DFT results

compound & system & functional & remark & specific resistance, ↑ spin channel only [fΩ m²] & spin-down resistance-area product [fΩ m²] \\
\hline
Mn at the Σ9 (221)[1-10] symmetric tilt grain boundary in fcc Ir & substituting for Ir, 1.13 solute atoms per nm² & r²SCAN + Landauer transport & this method missed its lab check on pure metals' clean boundaries; what a magnetic solute adds depends strongly on the functional; may not be converged & 1.36 & 1.42 \\
θ-CuAl₂ (112)[11̄0] symmetric tilt grain boundary with Mn replacing Cu & 1.21 solute atoms per nm² & PBEsol + Landauer transport & the same calculation in r2SCAN missed its lab check on pure metals' clean boundaries; may include another fault beside the boundary; a lower structure may exist; the functionals differ widely on the added resistance; what a magnetic solute adds depends strongly on the functional; the functionals differ on the solute's moment; may not be converged; its magnetic state is unsure & 1.54 & 1.54 \\